Compound; System; Theory; Remark; Shortest Ta–Ta bond [Å]; Longest Ta-Ta bond distance [Å]; Length of the Ta-N bond to the adsorbed species [Å]; Length of the Ta-F bond to the adsorbed species [Å]
clean Ta(110) surface; "surface Ta atom (bonded to 10 Ta, and to N and F of the adsorbate; 0.2 Å above the adsorbate-free surface's top heavy atom) beside reacted NF3 (split into N (on Ta) and 3 × F (on Ta)), coverage 0.81 per nm²"; r2SCAN+rVV10; other products may be lower; 2.76; 3.96; 1.98; 2.12